Calculations on the RhCl(PF3)2 + B → Rh(PF3)2 + BCl reaction with all species adsorbed on Rh(100) with rev-vdW-DF2 (remark: the barrier may be far too high, as the path may not begin at the reactant's lowest pose) yield a stretched Rh-Cl bond length in the TS geometry (bond breaking) of 2.74 Å, a forming Cl-B bond distance at the TS of 2.18 Å, an imaginary frequency of the transition state (magnitude, rigid slab) of 166 cm-1, a q_ads(TS), net Bader charge of -0.09 e and a ZPE correction to Ea,fwd of -0.01 eV.